Simulation summary

wurtzite GaN (P63mc, hexagonal), V_{N}-Fe_{Ga} associate, charge +2, spin 2, about Cs symmetry, nucleus: Ga with 4 N at 1.93 to 1.96 Å, 3.21 Å from the atom with the most spin, mean of 2 alike by HSE06 (remark: the isotropic part lacks core polarization) -> principal ⁶⁹Ga hyperfine value (smallest in size) 12.4 MHz, principal ⁶⁹Ga hyperfine value (middle in size) 13.2 MHz, principal ⁶⁹Ga hyperfine value (largest in size) 16.7 MHz